{"formula": "bare TiN(100) surface", "case": "MoF6 adsorbed on a full inhibitor layer of pyridine (bound by pyridine → C5H4N* + ½ H2; 4.5 per nm²), 1.78 nm² cell", "xc": "transition-state theory on optB88-vdW//r2SCAN+rVV10", "remark": "not checked against measurements; each molecule is taken to wait as the bound ion; its electronic state is in doubt; the adsorbed precursor is ionized, so this holds only at about one per cell; with estimated vibrations", "Arrhenius activation energy of molecular desorption (400 °C) [eV]": 2.02, "log10 of the rate constant of molecular desorption in s⁻¹ (250 °C)": -4.2, "log10 of the rate constant of molecular desorption in s⁻¹ (400 °C)": 0.2, "log10 of the rate constant of molecular desorption in s⁻¹ (550 °C)": 2.9}
{"formula": "amorphous SiO2 with 4.1 OH per nm²", "case": "GeCl4 adsorbed, 1.45 nm² cell", "xc": "transition-state theory on ωB97M-V//r2SCAN+rVV10", "remark": "not checked against measurements; one patch of a glass that a learned potential made; the reference surface relaxed to a lower form; the slab has a lower form", "Arrhenius activation energy of molecular desorption (250 °C) [eV]": 0.53, "log10 of the rate constant of molecular desorption in s⁻¹ (150 °C)": 9.6, "log10 of the rate constant of molecular desorption in s⁻¹ (250 °C)": 10.9, "log10 of the rate constant of molecular desorption in s⁻¹ (350 °C)": 11.7, "log10 of the rate constant of molecular desorption in s⁻¹ (450 °C)": 12.2}
{"formula": "amorphous Ta2O5 with 4.7×10¹⁴ OH/cm²", "case": "tetrakis(dimethylamido)hafnium adsorbed on a full inhibitor layer of ethanol (bound by EtOH + OH* → C2H5O* + H2O; 4.7 per nm²), 1.27 nm² cell", "xc": "transition-state theory on r2SCAN+rVV10", "remark": "not checked against measurements; one patch of a glass that a learned potential made; the slab has a lower form; with estimated vibrations", "Arrhenius activation energy of molecular desorption (250 °C) [eV]": 1.15, "log10 of the prefactor of molecular desorption in s⁻¹ (250 °C)": 23.7, "log10 of the rate constant of molecular desorption in s⁻¹ (150 °C)": 10.0, "log10 of the rate constant of molecular desorption in s⁻¹ (250 °C)": 12.7}
{"formula": "amorphous TiO2 with 4.1×10¹⁴ OH/cm²", "case": "(ethylcyclopentadienyl)(pyrrolyl)ruthenium adsorbed, 1.46 nm² cell", "xc": "transition-state theory on ωB97M-V//r2SCAN+rVV10", "remark": "not checked against measurements; one patch of a glass that a learned potential made", "Arrhenius activation energy of molecular desorption (250 °C) [eV]": 1.70, "log10 of the rate constant of molecular desorption in s⁻¹ (150 °C)": -1.3, "log10 of the rate constant of molecular desorption in s⁻¹ (250 °C)": 2.6, "log10 of the rate constant of molecular desorption in s⁻¹ (350 °C)": 5.2, "log10 of the rate constant of molecular desorption in s⁻¹ (450 °C)": 7.0}
{"formula": "bare amorphous HfO2", "case": "MoOCl4 adsorbed, 1.19 nm² cell", "xc": "transition-state theory on rev-vdW-DF2//r2SCAN+rVV10", "remark": "this method missed its lab check on desorption; one patch of a glass that a learned potential made; the adsorbed molecule has a nearly broken bond", "Arrhenius activation energy of molecular desorption (250 °C) [eV]": 2.28, "log10 of the rate constant of molecular desorption in s⁻¹ (150 °C)": -9.5, "log10 of the rate constant of molecular desorption in s⁻¹ (250 °C)": -4.3, "log10 of the rate constant of molecular desorption in s⁻¹ (350 °C)": -0.8, "log10 of the rate constant of molecular desorption in s⁻¹ (450 °C)": 1.7}
{"formula": "bare molybdenum(110)", "case": "bis(acetylacetonato)dioxomolybdenum adsorbed on a full inhibitor layer of acetic acid (bound by AcOH → C2H3O* + O* + ½ H2; 3.9 per nm²), less one molecule per cell,, 1.54 nm² cell", "xc": "transition-state theory on optB88-vdW//r2SCAN+rVV10", "remark": "not checked against measurements; with estimated vibrations", "Arrhenius activation energy of molecular desorption (250 °C) [eV]": 3.31, "log10 of the rate constant of molecular desorption in s⁻¹ (150 °C)": -17.3, "log10 of the rate constant of molecular desorption in s⁻¹ (250 °C)": -9.7, "log10 of the rate constant of molecular desorption in s⁻¹ (350 °C)": -4.6}
{"formula": "bare copper(111)", "case": "HfCl4 adsorbed on a full inhibitor layer of CF3COOH (bound by CF3COOH → C2O2F3* + ½ H2; 6.1 per nm²), less one molecule per cell,, 1.48 nm² cell", "xc": "transition-state theory on rev-vdW-DF2//r2SCAN+rVV10", "remark": "not checked against measurements; it binds more strongly between the inhibitors; rates may be too high at low temperature; with estimated vibrations", "Arrhenius activation energy of molecular desorption (250 °C) [eV]": 0.37, "log10 of the rate constant of molecular desorption in s⁻¹ (150 °C)": 12.1, "log10 of the rate constant of molecular desorption in s⁻¹ (250 °C)": 12.9}
{"formula": "amorphous Si3N4 with 4.3 NH2 and 4.3 NH per nm²", "case": "CF3COOH adsorbed, 1.16 nm² cell", "xc": "transition-state theory on ωB97M-V//r2SCAN+rVV10", "remark": "not checked against measurements; one patch of a glass that a learned potential made; the slab has a lower form", "Arrhenius activation energy of molecular desorption (250 °C) [eV]": 0.85, "log10 of the rate constant of molecular desorption in s⁻¹ (150 °C)": 7.2, "log10 of the rate constant of molecular desorption in s⁻¹ (250 °C)": 9.2, "log10 of the rate constant of molecular desorption in s⁻¹ (350 °C)": 10.5, "log10 of the rate constant of molecular desorption in s⁻¹ (450 °C)": 11.4}
{"formula": "bare ruthenium(0001)", "case": "HfCl4 adsorbed on a full inhibitor layer of trimethylamine (bound by NMe3 → C3H8N* + ½ H2; 3.2 per nm²), less one molecule per cell,, 1.57 nm² cell", "xc": "transition-state theory on optB88-vdW//r2SCAN+rVV10", "remark": "not checked against measurements; with estimated vibrations", "Arrhenius activation energy of molecular desorption (250 °C) [eV]": 1.94, "log10 of the rate constant of molecular desorption in s⁻¹ (150 °C)": -5.5, "log10 of the rate constant of molecular desorption in s⁻¹ (250 °C)": -1.1, "log10 of the rate constant of molecular desorption in s⁻¹ (350 °C)": 1.9}
{"formula": "bare tungsten(110)", "case": "MoCl5 adsorbed on a full inhibitor layer of diethyl sulfide (bound by Et2S → C2H5S* + C2H5*; 2.7 per nm²), less one molecule per cell,, 1.48 nm² cell", "xc": "transition-state theory on rev-vdW-DF2//r2SCAN+rVV10", "remark": "not checked against measurements; the inhibitors move aside, over an unknown barrier; with estimated vibrations", "Arrhenius activation energy of molecular desorption (400 °C) [eV]": 5.47, "log10 of the rate constant of molecular desorption in s⁻¹ (250 °C)": -35.1, "log10 of the rate constant of molecular desorption in s⁻¹ (400 °C)": -23.3, "log10 of the rate constant of molecular desorption in s⁻¹ (550 °C)": -15.8}
{"formula": "amorphous Al2O3 with 7.2×10¹⁴ OH/cm²", "case": "diethylzinc adsorbed, 1.11 nm² cell", "xc": "transition-state theory on optB88-vdW//r2SCAN+rVV10", "remark": "not checked against measurements; one patch of a glass that a learned potential made; the slab has a lower form", "Arrhenius activation energy of molecular desorption (250 °C) [eV]": 1.00, "log10 of the rate constant of molecular desorption in s⁻¹ (150 °C)": 5.3, "log10 of the rate constant of molecular desorption in s⁻¹ (250 °C)": 7.7, "log10 of the rate constant of molecular desorption in s⁻¹ (350 °C)": 9.2, "log10 of the rate constant of molecular desorption in s⁻¹ (450 °C)": 10.3}
{"formula": "AlN(0001) with 3/4 ML NH2 and 1/4 ML NH3 on the top-layer Al atoms", "case": "bis(cyclopentadienyl)dihydridomolybdenum adsorbed, 1.00 nm² cell", "xc": "transition-state theory on ωB97M-V//r2SCAN+rVV10", "remark": "not checked against measurements; the polar slab has an unscreened field", "Arrhenius activation energy of molecular desorption (250 °C) [eV]": 0.71, "log10 of the rate constant of molecular desorption in s⁻¹ (150 °C)": 8.5, "log10 of the rate constant of molecular desorption in s⁻¹ (250 °C)": 10.1, "log10 of the rate constant of molecular desorption in s⁻¹ (350 °C)": 11.2, "log10 of the rate constant of molecular desorption in s⁻¹ (450 °C)": 11.9}